Cu2MnSn (space group Cmcm), -2.25% biaxial strain in the (100) plane, other dimensions held by LDA => net magnetic moment μ 0.89 Bohr magnetons per atom; vs experimental value: unstrained Cu2MnSn (Fm-3m): saturation moment per atom 1.02 μB
SnSi$_7$C$_4$Ge$_4$ (space group P3m1) by PBEsol => formation energy from the elements 0.35 eV/atom
TaPI (space group P-6m2), P-6m2 order with 30% unlike pairs by LDA => calculated electronic band gap 0.00 eV
zinc-blende magnesium selenide (space group F$\bar{4}$3m) by PBEsol => total energy with respect to the NaCl-type structure 49.86 meV/atom
B2 titanium aluminide by PBEsol => V/N 15.8 A^3/atom
δ-molybdenum mononitride (space group P6$_3$mc), uniaxially strained by +2% along [0001], zero transverse strain by PBE (remark: doubtful) => strain energy 8.572 meV/atom
Mg$_{14}$CuCoO$_{16}$ (space group P4/mmm), biaxial ε$_∥$ = -3%, (001) plane by PBEsol => strain energy 19.54 meV/atom, mean in-plane normal stress in the tension-positive convention -11.69 GPa
Al$_2$PAs (space group R3m) by PBEsol => V/N 21.7 A^3/atom
Sr$_2$MgIrO$_6$ (space group Fm$\bar{3}$m), biaxial ε$_∥$ = -3.6%, (001) plane by PBE (remark: not the ground state) => N(E) within ~0.2 eV of E$_F$ 0.512 states/eV per atom, spin polarisation near the Fermi level -0.32 %, maximum spin magnetic moment on a single atom 0.627 μB, mean in-plane normal stress in the tension-positive convention -11.13 GPa
delta-hafnium mononitride by WC => N(E) within ~0.2 eV of E$_F$ 0.298 states/eV per atom, Fermi-surface average of v$_F$ 11.11 10⁵ m/s
TiGe (space group R$\bar{3}$m) by r²SCAN => formation energy from the elements -0.28 eV/atom
TaNb$_2$P$_3$ (space group Immm) by PBEsol => V/N 16.0 A^3/atom
Ag3Cu3Sn2 (space group Pm) by r²SCAN => V/N 16.5 A^3/atom
NiAs-type titanium monoantimonide (space group P6$_3$/mmc), starting from the P63/mmc structure by SCAN => N(E) within ~0.2 eV of E$_F$ 0.826 states/eV per atom, Fermi-surface average of v$_F$ 2.670 10⁵ m/s
InGaSc2N4 (space group P3m1) by PBE => V/N 14.2 A^3/atom
Ti3V3GeSi2 (space group P-6) by SevenNet-0 (machine-learned potential) => V/N 14.6 A^3/atom
Ni$_4$GeSi$_3$ (space group R3) by revPBE => N(E) within ~0.2 eV of E$_F$ 0.384 states/eV per atom
L10 PtZn, +2% biaxial strain in (001), no Poisson relaxation by MS2 => N(E) within ~0.2 eV of E$_F$ 0.229 states/eV per atom, Fermi-surface average of v$_F$ 10.54 10⁵ m/s
HfMoO5 (space group Pm) by HSE06@PBE => calculated electronic band gap 2.10 eV
SnGe$_2$Te$_3$ (space group P$\bar{3}$m1), uniaxially strained by +3% along [11$\bar{2}$0] by PBEsol => length of lattice vector a 4.276 Å, unit cell dimension c 10.36 Å, D$_{calc}$ 6.438 g/cc, ⟨d$_{NN}$⟩ 2.991 Å, minimum first-shell coordination distance d$_{min}$ of Ge 2.965 Å, largest Ge–ligand distance in the first coordination shell 2.994 Å
InGa2P3 (space group C2221) by PBEsol => directional harmonic mean hole mass ⟨1/m$_h$*⟩⁻¹ 0.184 m_0
Ti$_2$N$_2$O (space group Cmc2$_1$), biaxial ε$_∥$ = -3%, (100) plane by PBEsol => calculated electronic band gap 2.18 eV
Fe$_3$Co$_2$Ni (space group Cmmm), biaxial ε$_∥$ = +1%, (001) plane by PBE => net magnetic moment μ 2.07 Bohr magnetons per atom
scandium thiophosphate (space group I$\bar{4}$) by PBEsol => directional harmonic mean hole mass ⟨1/m$_h$*⟩⁻¹ 0.816 m_0